Pb4SnTe5 (I4/mmm) by DFT-HSE06 => theoretical bandgap 0.7 eV [experiment: Pb0.8Sn0.2Te (alloy, Fm-3m): band gap = 0.21 eV (300 K, p-type, electrolyte contact, near-surface region, capacitance-voltage extrapolation)]
WGeO$_{4}$ (Pnna, no. 52), under biaxial strain of -0.5% in the (010) plane by DFT-r2SCAN => energy difference ΔE with respect to the unstrained lattice 0.563 meV/atom, mean biaxial stress (tension positive) -1.002 GPa